DFT results

Al2Au2SeS3 in C2, monoclinic was studied in HSE06 hybrid DFT, where its calculated band gap equals 2.49 eV.

TiPt6Pd in P4/mmm (+2% biaxial strain in the (001) plane, other dimensions held) was studied in r2SCAN meta-GGA, where its mean distance to the nearest neighbour equals 2.784 Å, its shortest distance from Ti to its first shell of neighbours equals 2.768 Å and its longest distance from Ti to its first shell of neighbours equals 2.834 Å.

Within HSE06 hybrid DFT, L12 Ni3Pt (+1.5% biaxial strain parallel to (001)) is found to have a lowest optical phonon at the zone centre (negative if imaginary) of 139.8 cm⁻¹.

AlSe (aluminium monoselenide) in P6_3/mmc, hexagonal was studied in rev-vdW-DF2, where its energy of formation equals -0.45 eV/atom.

Within DFT-LDA, Pd5Mg in Cmmm, orthorhombic (at 4.5 GPa) is found to have a volume of 14.0 Å³/atom.

AuLaAs in P6_3/mmc, hexagonal was studied in HISS, where its bulk modulus equals 94 GPa.

PtTaSe3Te in Cm, monoclinic (-1.2% biaxial strain parallel to (100)) was studied in r²SCAN+D3(BJ), where its lowest optical phonon at the zone centre (negative if imaginary) equals 70.95 cm⁻¹.

Al6PAs5 in P-4m2, tetragonal was studied in GW (G₀W₀@r²SCAN), where its calculated smallest direct gap equals 2.238 eV.

Ta3NbVN5 in P3m1 was studied in MACE-MPA-0 (machine-learned potential), where its elastic constant C44 equals 57.51 GPa, its Poisson's ratio (Hill average) equals 0.339, its longitudinal speed of sound in a polycrystal equals 6.412 km/s, its transverse speed of sound in a polycrystal equals 3.164 km/s and its elastic Debye temperature equals 482.4 K.

Within HSE06 hybrid DFT, RhPt2Sn in P4/mmm is found to have a calculated band gap of 0.00 eV.

LiVPtZn in F-43m was studied in revM11, where its calculated band gap equals 4.91 eV.

Within SevenNet-0+D3(BJ) (machine-learned potential), BaLi4As2 in R-3m, rhombohedral is found to have an energy of formation of -0.88 eV/atom.